Simulation summary

polar o-phase (Pca21) ZrO₂ (001) film with 6 layers of metal ions and vacuum on both sides, c-axis polarization, 1×2 cell (53 Å²) containing 1 O vacancy and 1 Mg in place of Zr, the dopants in the outermost cation plane on the P+ side, with 2 OH⁻ adsorbed on P+ and 2 H⁺ on P− | PBEsol on r2SCAN+rVV10 geometries (remark: the same calculation in r2SCAN+rVV10 missed its lab check; the doped film is only metastable; includes a lasting rearrangement of the host; the doped film is only metastable with the dopants in the middle; includes a rearrangement of a face with the dopants in the middle) | E_seg (vs. film center, < 0 favorable): -0.124 eV per Mg